First-principles data

## Gd$_{2}$SiI$_{2}$ in P-3m1
DFT-HSE06 results
computed E$_{g}$^dir: 0.49 eV

## Y$_{3}$GaSe$_{2}$ in C2/m
DFT-r2SCAN results
magnetic moment per atom: 0.0 μB per atom

## ordered TiGe$_{0.25}$Si$_{1.75}$ in I2$_{1}$2$_{1}$2$_{1}$
phonons alone in r2SCAN, at 300 K results
r2SCAN electron mean free path at 300 K: 10.6 nm

## hexagonal GaTe in P6$_{3}$/mmc
r2SCAN+rVV10 results
phonon thermal conductivity κ$_{ph}$ in the direction where it is highest, from the Boltzmann equation with r2SCAN at 300 K: 17.96 W/(m·K)

## rock-salt ScS
DFT-r2SCAN results
magnetic moment per atom: 0.0 μB per atom

## La4SbTe2 in I-42d
r2SCAN+rVV10, for the best-conducting or the mean polarisation results
remark: above a zero of ε1 at 0.13 eV that is too damped to count
E$_{pl}$ of the lowest plasmon mode (best-conducting or average polarization): 2.15 eV

## PtAu in R-3m
the bands' velocities (r2SCAN, with PBEsol's spin-orbit correction) results
intraband plasma energy at the r2SCAN level: 6.13 eV

## CrAl$_{3}$ in Pm-3m, element: Al
DFT-r2SCAN results
mean screening shift of the Al 2p3/2 core level: 0.18 eV

## Sr$_{3}$CuFe$_{2}$O$_{8}$ in Pmm2
r2SCAN+U results
B$_{0}$: 137 GPa

## LiPd in P-6m2
DFT-PBEsol results
room-temperature resistivity: 4 μΩ-cm

## HoCrO$_{4}$Br in P-1, temperature: 300
Boltzmann equation in r2SCAN+U results
isotropically averaged lattice contribution to the thermal conductivity at 300 K (DFT+U, r2SCAN functional): 2.19 W/(m·K)
κ$_{lat}$ along the lowest-conductivity axis (T = 300 K, BTE, r²SCAN+U): 1.86 W/(m·K)
ratio of κ$_{ph}$ along the most conductive direction to that along the least conductive (300 K, Boltzmann equation, r²SCAN+U): 1.34
mean phonon Γ/ω at 300 K (r2SCAN+U BTE): 3.09 %
coherence fraction κ$_{C}$/κ$_{L}$ at 300 K (r2SCAN+U, BTE): 11.38 %

## MgMn2(PO4)2 in P21/c
r2SCAN+U results
magnetic moment per atom: 0.0 μB per atom

## maslovite (BiPtTe)
DFT-r2SCAN results
electrical resistivity of a square nanowire 8 nm wide at 300 K (r2SCAN): 66.3 μΩ-cm

## Y$_{2}$MoTe$_{3}$O$_{12}$ in Pnma
r2SCAN+rVV10, averaged at 300 K results
avg. m$_{h}$*: 3.28 m0

## Al$_{2}$TeSe$_{2}$ in I4$_{1}$md
perturbation theory (r2SCAN) results
high-frequency dielectric constant used as input to AMSET: 5.5

## ordered Mg$_{0.5}$Zn$_{0.5}$S in P-4m2
HISS results
computed E$_{g}$ (HISS): 4.41 eV
computed difference between the lowest direct and fundamental band gaps (E$_{dir}$ − E$_{g}$) in HISS: 0.00 eV